Computed values

## diamond-cubic Ge (space group Fd-3m, cubic), defect pair of fluorine at an interstitial site and a germanium vacancy, +1 charge state, lattice parameters fixed at experimental values
r2SCAN results
remark: such values missed their lab check; one k-point can split like atoms by about 0.3 eV
Ge 2p binding energy shift relative to defect-free bulk in the initial-state approximation (single atom 2.3 Å from the defect centre): 0.57 eV
Ge 2p binding energy shift relative to defect-free bulk in the initial-state approximation (single atom 2.5 Å from the defect centre): 0.75 eV
average change in germanium 2p binding energy from its perfect-crystal value for 2 atoms 2.6 Å from the defect center (initial-state approximation): 0.31 eV
average change in germanium 2p binding energy from its perfect-crystal value for 2 atoms 3.7 Å from the defect center (initial-state approximation): 0.04 eV
initial-state Ge 2p core-level binding-energy shift relative to the perfect crystal (single atom 3.8 Å from the defect center, lower value of the 2 inequivalent sites at that distance): 0.17 eV
initial-state ΔEB(Ge 2p) w.r.t. perfect crystal (avg. of 3 atoms at r = 3.8 Å from defect center, higher-valued of 2 site types at this r): 0.25 eV

## zinc-blende SiGe (space group F-43m), Sn on Ge's site, an ordered alloy, charge 0
r2SCAN results
remark: such values missed their lab check; metastable, as the same atoms form a lower defect; one k-point can split like atoms by about 0.3 eV
average change in germanium 2p binding energy from its perfect-crystal value for 11 atoms 4.0 Å from the defect center (initial-state approximation): -0.01 eV